Simulation summary

Q: What does r²SCAN+rVV10 give for CsMgAsS₃ (P2₁/m)?
A: The mean net atomic charge of Cs from Bader analysis is 0.82 e, the mean net atomic charge of Mg from Bader analysis is 1.66 e, the mean net atomic charge of As from Bader analysis is 0.90 e and the mean net atomic charge of S from Bader analysis is -1.13 e.

Q: What does r²SCAN give for Hf₄AlGe₇ (I4̄m2)?
A: The calculated electronic band gap is 0.0 eV.

Q: What does r²SCAN give for L12 ZrAl3 (Pm-3m)?
A: The bulk modulus B is 111 GPa.

Q: What does r²SCAN give for HT-TiPtGe (Pnma)?
A: The V_zz at the Ti nucleus is -1.61 ×10²¹ V/m², the EFG asymmetry parameter η at the Ti site is 0.14, the abs(C_Q) for Ti is 9.62 MHz, the highest Ti NQR frequency is 2.06 MHz, the V_zz at the Ge nucleus is 2.91 ×10²¹ V/m² and the EFG asymmetry parameter η at the Ge site is 0.43.

Q: What does r²SCAN give for Fe₂Co₂Ge (R3̄m) (remark: metallic, and in good metals electrons carry most of the heat)?
A: The B/G is 2.07, the longitudinal wave speed c_L is 5.92 km/s, the shear-wave speed c_s is 3.21 km/s, the average acoustic velocity is 3.58 km/s, the Debye characteristic temperature is 470 K and the minimal lattice thermal conductivity (k_min) is 1.3 W/(m·K).

Q: What does r²SCAN give for Ag₃RhF₇ (Cm)?
A: The site-resolved magnetic moment (Rh) is 0.22 μ_B.

Task: estimate the r²SCAN result for HfTiC (P3m1) (remark: metallic, and in good metals electrons carry most of the heat).
Answer: B/G 2.58, longitudinal wave speed c_L 4.96 km/s, shear-wave speed c_s 2.51 km/s, average acoustic velocity 2.81 km/s, Debye characteristic temperature 340 K and minimal lattice thermal conductivity (k_min) 0.92 W/(m·K)

Task: estimate the r²SCAN result for Ba3Sr2Si2N6 (C2/c).
Answer: B/G 2.37, longitudinal wave speed c_L 4.99 km/s, shear-wave speed c_s 2.59 km/s, average acoustic velocity 2.90 km/s, Debye characteristic temperature 329 K and minimal lattice thermal conductivity (k_min) 0.82 W/(m·K)

Q: What does r²SCAN give for Ni₉CuSi₂ (P4/mmm)?
A: The Ni–Si nearest-neighbor distance is 2.41 Å, the d_NN(Ni–Ni) is 2.44 Å and the Ni–Cu nearest-neighbor distance is 2.46 Å.

Q: What does r²SCAN+rVV10 give for Sr(PF₆)₂ (P4̄m2)?
A: The m_h (∥ ab) is 9.7 m₀ and the c-axis hole effective mass is 4.2 m₀.

Q: What does r²SCAN+rVV10 give for CrIrTe₄ (C2/m)?
A: The plasma energy ħω_p is 3.07 eV, the v_F,rms is 4.15 ×10⁵ m/s, the electrical resistivity times electron MFP is 23.5 ×10⁻¹⁶ Ω m², the lowest plasma frequency ω_p is 1.99 eV, the max. plasma freq. is 3.86 eV and the ρλ product along the best axis is 15.0 ×10⁻¹⁶ Ω m².

Q: What does r²SCAN give for Sc₂Os₅B₄ (Pbam)?
A: The Re(ε) at 633 nm is 25 and the imaginary dielectric function ε_2(633 nm) is 16.

Q: What does r²SCAN give for KCeNiS₃ (Cmcm)?
A: The conduction-band effective mass is 5.90 m₀.

Task: estimate the r²SCAN+U shifted to the HSE06 gap result for Ba₂FeOsO₆ (R3̄m).
Answer: calculated absorption onset relative to the band gap 0.42 eV, lowest photon energy with direct absorption coefficient α_dir ≥ 10 μm⁻¹ 2.70 eV, optical absorption coefficient for vertical transitions at a wavelength of 589 nm 0.00 per μm and η_max of an ideal 0.5 μm thick solar cell (direct transitions only) 8.1 %

Task: estimate the r²SCAN+rVV10 result for CsKCd₂As₂ (P4mm).
Answer: electron DOS mass m_de 0.13 m₀, conduction-band effective DOS at 300 K 1.2e+18 cm⁻³, gap to the next-higher conduction band 0.06 eV, hole effective mass m_p* 0.49 m₀, valence-band density-of-states effective mass 1.5 m₀ and VB effective density of states at 300 K 4.5e+19 cm⁻³

Task: estimate the r²SCAN result for SrLa₃In₄ (P4/mmm).
Answer: number of 5d electrons per lanthanum atom in filled states 2.2, barycentre of the filled part of the La 5d band referenced to the Fermi energy -1.74 eV, number of 4f electrons per lanthanum atom in filled states 0.1, barycentre of the filled part of the La 4f band referenced to the Fermi energy -0.91 eV, number of 5s electrons per indium atom in filled states 1.3 and barycentre of the filled part of the In 5s band referenced to the Fermi energy -5.30 eV